1. disordered RuO2 layer on Ru(0001), with 3.8 OH per nm² (a model of ruthenium's native oxide) versus amorphous SiO2 with 4.1 OH per nm², initial uptake of HfCl4 with no inhibitor, precursor pressure at the surface 10 Pa: transition-state theory on optB88-vdW//r2SCAN+rVV10 (no better than guessing on published processes) (remark: r2SCAN+rVV10 missed its lab check on sticking probabilities; first steps on ideal surfaces, not a film's selectivity; one patch of a glass that a learned potential made; the slab has a lower form; this approach missed its lab check on selectivity; uptake on oxidised Ru may be too high) log10 of the uptake rate on oxidised Ru over that on SiO2 at 150 °C 0.0, log10 of the uptake rate on oxidised Ru over that on SiO2 at 250 °C 0.0, log10 of the uptake rate on oxidised Ru over that on SiO2 at 350 °C 0.0